[r2SCAN+rVV10] (001)-oriented tetragonal P4mm BaTiO₃ sandwiched between a SrO-terminated SrRuO₃(001) bottom electrode and a SrO-terminated SrMoO₃(001) top electrode, electrodes shorted, 17 cation planes thick, ending in TiO2, cubic perovskite SrRuO3 and cubic perovskite SrMoO3 strained to fit the film, abrupt single-domain model, polarized away from the top interface, at the interface that the polarization points away from (remark: not checked against measurements): areal density of Ti(film)–Sr(electrode) contacts = 25.4 per nm², length of the shortest contact between titanium in the film and strontium in the electrode = 3.37 Å, average length of interfacial contacts between Ti atoms of the film and Sr atoms of the electrode = 3.37 Å, areal density of Ba(film)–Sr(electrode) contacts = 6.4 per nm², length of the shortest contact between barium in the film and strontium in the electrode = 3.88 Å, average length of interfacial contacts between Ba atoms of the film and Sr atoms of the electrode = 3.88 Å